## amorphous Al2O3 surface at a coverage of 7.2 F atoms per nm², surface F atom (bonded to Al; accepting an H bond from O; 0.4 Å above the adsorbate-free surface's top heavy atom) beside intact adsorbed H2O, coverage 0.90 × 10¹⁴ cm⁻²
r²SCAN+rVV10 results
remark: one small patch, and a learned potential made the glass; the surface is metastable, as it has a lower form; a bond of the surface opens
fluorine–aluminum bond length: 1.69 Å
H···acceptor distance of the hydrogen bond accepted from O: 1.94 Å